Task: estimate the HSE06 + one-dimensional multiphonon theory result for a substitutional Sn impurity at the Hf site complexed with the O vacancy in m-hafnia (3-coordinate O site, mean O–Hf bond length 2.08 Å, spin-only moments 1 μB (charge +1) and 0 μB (charge 0)) (remark: one charge is never the lowest (negative U); other routes probably dominate; such values missed their lab check badly, and real capture can be far faster).
Answer: σn (direct multiphonon, 300 K, q = +1) 1.7e-19 cm², σn (direct multiphonon, 150 K, q = +1) 1.9e-20 cm², σn (direct multiphonon, 450 K, q = +1) 1.4e-18 cm², direct multiphonon electron capture coefficient at 300 K for the defect in charge state +1 1.6e-12 cm³/s and Ea of the electron capture cross section around 300 K, defect initially in charge state +1 0.12 eV

Task: estimate the HSE06 + one-dimensional multiphonon theory result for Co on Ga's site in wurtzite GaN [P63mc] (net spin 4 μB at charge 0 and 3 μB at charge -1) (remark: other routes probably dominate; depends on where the coupling is taken; such values missed their lab check badly, and real capture can be far faster).
Answer: σn (direct multiphonon, 300 K, q = 0) 1.7e-22 cm², σn (direct multiphonon, 150 K, q = 0) 1.2e-22 cm², σn (direct multiphonon, 450 K, q = 0) 4.2e-22 cm², direct multiphonon electron capture coefficient at 300 K for the defect in charge state 0 4.4e-15 cm³/s and Ea of the electron capture cross section around 300 K, defect initially in charge state 0 0.04 eV

Task: estimate the DD-r2SCAN + one-dimensional multiphonon theory with HSE06 coupling result for a substitutional As impurity at the Si site complexed with the C vacancy in 4H-silicon carbide [P63mc] (at the h site of Si and the k site of C, spin moment 1 μB in charge state 0 and 0 μB in charge state -1) (remark: depends on where the coupling is taken; such values missed their lab check badly, and real capture can be far faster).
Answer: σn (direct multiphonon, 300 K, q = 0) 3.4e-16 cm²

Task: estimate the HISS + one-dimensional multiphonon theory with HSE06 coupling result for the Fe interstitial in beta-silicon nitride [P63/m] (total magnetic moment 2 μB for q = 0 and 3 μB for q = -1, metastable configuration at q = -1) (remark: the carrier changes its orbital on the way; from an extrapolated curve; other routes probably dominate; such values missed their lab check badly, and real capture can be far faster).
Answer: σn (direct multiphonon, 300 K, q = 0) 7e-20 cm²

Q: What does HSE06 + one-dimensional multiphonon theory give for the O vacancy in hafnium orthosilicate [I41/amd] (N↑ − N↓ equivalent to 0 μB at q = 0 and 1 μB at q = -1) (remark: one charge is never the lowest (negative U); the carrier changes its orbital on the way; from an extrapolated curve; near or past the s-wave limit, so it only shows fast capture; depends on where the coupling is taken; such values missed their lab check badly, and real capture can be far faster)?
A: The σn (direct multiphonon, 300 K, q = 0) is 4.5e-15 cm², the σn (direct multiphonon, 150 K, q = 0) is 3.5e-15 cm², the σn (direct multiphonon, 450 K, q = 0) is 4.9e-15 cm², the direct multiphonon electron capture coefficient at 300 K for the defect in charge state 0 is 2.1e-08 cm³/s and the Ea of the electron capture cross section around 300 K, defect initially in charge state 0 is 0.01 eV.

Task: estimate the HISS + one-dimensional multiphonon theory with HSE06 coupling result for a substitutional Ir impurity at the Ga site in IGZO [P2/m] (ordered cation arrangement, net magnetization 1 μB (q = +1), 2 μB (q = 0)) (remark: other routes probably dominate; depends on where the coupling is taken; such values missed their lab check badly, and real capture can be far faster).
Answer: direct non-radiative multiphonon capture cross-section for holes at 300 K, defect initially in charge state 0 1.8e-20 cm²

Q: What does DD-r2SCAN + one-dimensional multiphonon theory with HSE06 coupling give for antisite N on the Al sublattice in aluminum nitride (total magnetic moment 0 μB for q = 0 and 1 μB for q = -1, metastable configuration at q = 0) (remark: a lower electronic state was found; other routes probably dominate; depends on where the coupling is taken; such values missed their lab check badly, and real capture can be far faster)?
A: The direct non-radiative multiphonon capture cross-section for holes at 300 K, defect initially in charge state -1 is 6.9e-18 cm².

Q: What does r2SCAN + one-dimensional multiphonon theory with HSE06 coupling give for Te on O's site in β-Ga2O3 [C2/m] (on the O site with 3 Ga neighbours at a mean 1.91 Å, net spin 0 μB at charge +4 and 1 μB at charge +3) (remark: the same atoms are lower as another defect; a lower electronic state was found; one charge is never the lowest (negative U); one vibration describes it poorly; from an extrapolated curve; such values missed their lab check badly, and real capture can be far faster)?
A: The σn (direct multiphonon, 300 K, q = +4) is 6.7e-14 cm².

Q: What does DD-r2SCAN + one-dimensional multiphonon theory with HSE06 coupling give for S on Si's site in diamond cubic Si [Fd-3m] (net spin 1 μB at charge +1 and 0 μB at charge 0) (remark: from an extrapolated curve; other routes probably dominate; such values missed their lab check badly, and real capture can be far faster)?
A: The σn (direct multiphonon, 300 K, q = +1) is 4.3e-18 cm².

Q: What does HISS + one-dimensional multiphonon theory with HSE06 coupling give for C on O's site in alpha-quartz SiO2 [P3221] (net spin 2 μB at charge 0 and 1 μB at charge -1) (remark: from an extrapolated curve; depends on where the coupling is taken; such values missed their lab check badly, and real capture can be far faster)?
A: The σn (direct multiphonon, 300 K, q = 0) is 1.2e-19 cm².

Task: estimate the HISS + one-dimensional multiphonon theory with HSE06 coupling result for a substitutional S impurity at the O site in cubic indium(III) oxide (N↑ − N↓ equivalent to 0 μB at q = +2 and 1 μB at q = +1) (remark: a lower electronic state was found; one charge is never the lowest (negative U); other routes probably dominate; such values missed their lab check badly, and real capture can be far faster).
Answer: σn (direct multiphonon, 300 K, q = +2) 1.3e-19 cm²

Task: estimate the DD-r2SCAN + one-dimensional multiphonon theory with HSE06 coupling result for substitutional N complexed with a vacancy in germanium (N↑ − N↓ equivalent to 1 μB at q = -2 and 0 μB at q = -3) (remark: depends on the cell's size; such values missed their lab check badly, and real capture can be far faster).
Answer: σn (direct multiphonon, 300 K, q = -2) 9e-17 cm²

Task: estimate the HISS + one-dimensional multiphonon theory with HSE06 coupling result for the O vacancy in disilicon dinitride oxide [Cmc21] (N↑ − N↓ equivalent to 0 μB at q = +2 and 1 μB at q = +1) (remark: one charge is never the lowest (negative U); the repulsion is overstated; such values missed their lab check badly, and real capture can be far faster).
Answer: direct non-radiative multiphonon capture cross-section for holes at 300 K, defect initially in charge state +1 1.8e-21 cm²

Q: What does HSE06 + one-dimensional multiphonon theory give for Si on Ga's site next to a vacancy of As in zinc-blende GaAs [F-43m] (net spin 0 μB at charge 0 and 1 μB at charge -1) (remark: the same atoms are lower as another defect; one vibration describes it poorly; such values missed their lab check badly, and real capture can be far faster)?
A: The σn (direct multiphonon, 300 K, q = 0) is 5.2e-16 cm², the σn (direct multiphonon, 150 K, q = 0) is 2.6e-16 cm², the σn (direct multiphonon, 450 K, q = 0) is 5.6e-16 cm², the direct multiphonon electron capture coefficient at 300 K for the defect in charge state 0 is 2.5e-08 cm³/s and the Ea of the electron capture cross section around 300 K, defect initially in charge state 0 is 0.01 eV.

Q: What does r2SCAN + one-dimensional multiphonon theory with HSE06 coupling give for a substitutional W impurity at the Zr site in monoclinic zirconium dioxide (N↑ − N↓ equivalent to 2 μB at q = 0 and 3 μB at q = -1) (remark: from an extrapolated curve; other routes probably dominate; such values missed their lab check badly, and real capture can be far faster)?
A: The σn (direct multiphonon, 300 K, q = 0) is 1.4e-20 cm².